1. In–P bond cleavage in In(OH)2(H2O)-PH2 (a cluster model of InP) by OH⁻ in aqueous solution, +1 explicit H2O, [etchant] = 1 M, hydrolytic route: ωB97M-V/SMD//B3LYP-D4 (remark: this method missed its lab check; includes the metal's uptake of water; the metal may hold too few waters; with so few waters the separated reactants lie too high, so the etchant seems too reactive) electronic energy of the entrance-channel complex relative to the separated-reactant asymptote -116.8 kJ/mol, electronic energy of the first transition state relative to the separated reactants (In-P breaks) -0.1 kJ/mol, electronic energy of the intermediate relative to the separated reactants (with the bond broken and no new group other than water on the metal) -6.8 kJ/mol, TS2 electronic energy (H transfer, vs. free reactants) 6.8 kJ/mol, E_elec(PC) rel. to isolated reactants -66.8 kJ/mol
2. nickel at a coherent Σ3 (111)[1-10] twin boundary in face-centered cubic copper, dopant on Cu site, 1.51 dopant atoms/nm²: r2SCAN (remark: the solute's site lies off the boundary plane) minimum Ni-Cu distance 2.51 Å, Q_Bader of solute Ni -0.08 e, additional expansion perpendicular to the boundary plane vs. the clean boundary -0.01 Å
3. cubic Al3 Ga1 P4 in P-43m, Au at an interstitial site, ordered alloy: DD-RSH-CAM (remark: a lower state may be missing; a further charge may be stable; this method missed its lab check) most positive stable charge state 1 e, lowest stable charge state -1 e
4. P42/nmc tetragonal Hf0.25Zr0.75O2, Mg on 6.25% of cation sites, compensating O vacancies on 3.12% of O sites, unstressed, disorder represented by a single Zr23Hf7Mg2O62 quasirandom cell: r2SCAN+rVV10 (remark: not checked against measurements) smallest of the three pseudocubic lattice parameters 5.072 Å, length of the middle pseudocubic axis 5.078 Å, long-axis lattice parameter of the pseudocubic cell 5.157 Å
5. α-cristobalite SiO2(101) surface with 4.9 single silanol groups per nm², band of the antisymmetric N-C stretch of CH3 bonded to N (3 modes per cell) at the reacting site after the step Mg-O-H* + Hf(NMe2)4 → Mg-O-Hf(NMe2)3* + HNMe2 (earlier: MgCp2 binds at O-H and loses Cp as CpH, then H2O replaces the grafted group's Cp with OH, releasing CpH), A_cell = 1.6 nm²: r2SCAN+rVV10 (remark: such values missed their lab check in r2SCAN+rVV10; the product may have lower forms) harmonic freq. (intensity-weighted avg.) 1164 cm-1
6. reaction AlCpCl2* → AlCpCl* + Cl* on Al-terminated Ni2Al3(10-11): harmonic transition-state theory on RPBE//rev-vdW-DF2 log10(k1/s⁻¹), forward step, T = 200 °C 4.8, log10(k1/s⁻¹), forward step, T = 300 °C 5.9, log10(k1/s⁻¹), forward step, T = 400 °C 6.7, log₁₀(k_−1/s⁻¹), reverse step, per site with θ = 1 for each reacting adsorbate, T = 300 °C 7.9, log10 of the reactive sticking coefficient at 300 °C 0.0
7. cubic Mg1 Se8 Zn7 in F-43m, Ni dopant on a Mg site, atomically ordered alloy, each species in equilibrium with its pure elemental phase: r2SCAN with HSE06 band edges (remark: not checked against measurements) E_form (EF at midgap) 2.57 eV, q minimizing the formation energy E_f(q) at EF = Eg/2 above the VBM 0.00 e
8. the reaction HCOOH* → CHOH* + O* on Ir(111) precovered with 1.9 acac per nm², 1.61 nm² cell, acac: acetylacetonate: optB88-vdW//rev-vdW-DF2 (remark: the same calculation in rev-vdW-DF2 missed its lab check on clean surfaces' barriers; any barrier to entering the layer is left out) TS energy vs. gas-phase reactant 0.13 eV
9. Al(C2H5)3 adsorbed on aluminum-terminated RuAl(100) with a precoverage of 3.1 cyclopentadienyl per nm², lateral cell area: 1.61 nm²: optB88-vdW//rev-vdW-DF2 (remark: the same calculation in rev-vdW-DF2 missed its lab check on clean surfaces; the clean surface's cell may differ in width; it binds differently on the clean surface) change in E_ads with respect to the pristine surface (positive = less strongly bound) 0.60 eV
10. silicon (111) surface with one Si–H bond per top-layer atom, reaction Si-H* + Ta(NMe2)5 → Si-Ta(NMe2)4* + HNMe2 (ligand exchange on a hydrogen-ended surface), lateral cell size 1.15 nm²: r2SCAN+rVV10 (remark: not checked against measurements; a higher saddle may lie on the way) transition-state energy above the adsorbed reactants 1.24 eV, transition state energy ETS referenced to the non-interacting reactants 0.64 eV, reverse activation barrier from an intermediate 0.49 eV, largest energy rise from any state to any later state along the reaction coordinate, including product desorption 1.24 eV
11. indium gallium oxide (amorphous, 1 In per 2 Ga), Ga atom (bonded to 5 O; to 4 O without the defect; 3.24 Å from the defect) at an O vacancy (charge +2; the missing O was bonded to 1 In and 2 Ga; nearest metals In at 2.4 Å, Ga at 2.5 Å, Ga at 2.6 Å, Ga at 2.8 Å and Ga at 3.2 Å): LAK on r2SCAN geometries (remark: such values missed their lab check; a learned potential made the glass; includes a lasting rearrangement of the glass) nuclear quadrupole coupling constant C_Q of ⁷¹Ga 22.9 MHz
12. cadmium telluride (CdTe), Ge dopant on a Cd site, charge-state-specific ground-state geometry: HSE06 (remark: not checked against measurements) Ω_rel at q = 0 7.1 Å3, slope of the defect formation energy versus biaxial strain in the (001) plane (tensile positive) for charge state 0 -12 meV/%, strain coefficient of the formation energy for uniaxial stress along [110], tension positive, charge state q = 0 -6 meV/%